When MnU(111) surface [No. 227] is calculated with DFT-PBEsol, the work function Φ is 2.7 eV.

When AgZnInSe3 [C2221] (start: r²SCAN, carriers: holes) is calculated with G0W0 from r²SCAN, the G0W0 hole effective mass along the lightest direction is 0.42 m₀, the mh* (G0W0, heaviest direction) is 0.79 m₀, the assured valence-band density of states effective mass in the G0W0 approximation is 0.53 m₀, the G0W0 Fermi surface complexity factor for holes is 0.9 and the assured Fermi surface complexity factor for holes from G0W0 is 0.9.

When the (001) surface of Ca3Al2O6 [I4/mmm] is calculated with DFT-r2SCAN, the surface energy per unit area is 1.0 J/m².

When PbS4Tl2Zr [No. 15] is calculated with an optimally tuned hybrid (PBE-based, with a spin-orbit correction), the calculated optimally tuned hybrid-functional separation between the lowest direct gap and the fundamental gap is 0.95 eV.

When Zr2InC MAX phase [P63/mmc] is calculated with r²SCAN, with independent particles, the Im(ñ) of the film at 365 nm is 2.12 and the film refractive index at 365 nm is 2.47.

We ran DFT-r2SCAN on α-NaFeO2-type HfN2Sr and found that its B0 is 168 GPa.

When BaLu2O4 [No. 62] is calculated with r²SCAN, of the electrons alone, at long wavelengths, the n_max − n_min is 0.032 and the n is 2.025.

When YRhIn2 [Cmcm] (no spin) is calculated with r²SCAN+rVV10, the E_f is -0.7 eV atom⁻¹.

When LiSb4Te7 [No. 164] is calculated with optB86b-vdW, the ρ_calc is 6.23 g/cm^3, the ΔE vs. competing phases is 17 meV atom⁻¹ and the D(EF) is 0.36 per eV per atom.

When Ge4HfSc [No. 38] is calculated with DFT-r2SCAN, the volume is 18 Å3/atom.

We ran HSE06+D3 on CaBi2Se4 [R-3m] and found that its volume is 27 Å3/atom.

We ran DFT-r2SCAN on AgGaTeS [I212121] and found that its E_f is -0.5 eV atom⁻¹.

We ran an optimally tuned hybrid with spin-orbit coupling on CdMgP4Si2 [No. 82] and found that its calculated Eg is 2.2 eV.

When AuGdTe2 [No. 113] is calculated with DFT-r2SCAN (remark: the magnetic order is undecided), the max. atomic moment is 7.02 μ_B, the saturation magnetisation μ_0M_s is 0.00 T and the ferromagnetic stabilization energy relative to the lowest competing magnetic order is -1 meV per magnetic atom.

We ran DFT-r2SCAN on Ge2Ni2Sm [No. 139] and found that its E_f is -0.7 eV atom⁻¹.

When Mg2SSe [No. 166] (temperature: 600, bands: hse06, carriers: electrons, doping: 19) is calculated with r²SCAN's bands fitted to HSE06's (with spin-orbit coupling), the band-gap energy of the bands employed, from HSE06 with spin-orbit coupling (SOC) is 2.77 eV.

When Hf2MoGe2 [P4/mbm] is calculated with DFT-r2SCAN, the E_f is -0.7 eV atom⁻¹.

When AlFe2Mo [No. 225] is calculated with DFT-r2SCAN, the max. atomic moment is 2.23 μ_B, the saturation magnetisation μ_0M_s is 0.00 T, the unsigned degree of spin polarisation at EF is 0.00 % and the ferromagnetic stabilization energy relative to the lowest competing magnetic order is -266 meV per magnetic atom.

When BaBi2O6 [No. 162] is calculated with G0W0 from r²SCAN (with r²SCAN's spin-orbit coupling added), the calculated smallest direct gap from G0W0 with spin-orbit coupling is 3.42 eV and the calculated ΔEg (direct minus fundamental, SOC-corrected G0W0) is 0.05 eV.

When Mg3V2O8 [Cmce] (temperature: 600, mass of: Mg, mass: 137.0) is calculated with Boltzmann equation in r²SCAN, with Mg's mass set to 137, the orientation-averaged phonon thermal conductivity at 600 K from the Boltzmann transport equation using r²SCAN and a modified mass for one element is 2.99 W/m·K, the largest principal value of the r2SCAN BTE lattice thermal conductivity tensor at 600 K with the mass of one element artificially altered is 3.18 W/m·K, the lattice thermal conductivity along the least conductive direction at 600 K (BTE, r2SCAN, one element's atomic mass modified) is 2.75 W/m·K, the ratio of κph along the most conductive direction to that along the least conductive at 600 K with one element assigned a different mass (Boltzmann transport, r²SCAN meta-GGA) is 1.16, the direction-averaged κL at 600 K without isotope scattering (r2SCAN phonon BTE, modified atomic mass for one element) is 3.01 W/m·K and the mean relative phonon linewidth at 600 K (BTE, r2SCAN, one element's mass changed) is 4.54 %.

We ran DFT-r2SCAN on A15 SbV3 [No. 223] and found that its ρ_calc is 7.73 g/cm^3, its ΔE vs. competing phases is -70 meV atom⁻¹, its E_coh is 4.42 eV atom⁻¹ and its D(EF) is 0.42 per eV per atom.

We ran r²SCANh on MgHgSi2P4 [I-4] and found that its optical permittivity ε_opt is 9.15, its lowest Γ-point optical vibrational wavenumber is 72 1/cm and its highest optical phonon frequency for q → 0 including the nonanalytic term is 517 1/cm.

We ran G0W0 from r²SCAN (with r²SCAN's spin-orbit coupling added) on CdMg3Se4 [No. 31] and found that its calculated smallest direct gap from G0W0 with spin-orbit coupling is 3.71 eV and its calculated ΔEg (direct minus fundamental, SOC-corrected G0W0) is 0.00 eV.

We ran DFT-r2SCAN on Hg2Mo2O7(100) surface [No. 2] and found that its surface energy per unit area is 0.3 J/m².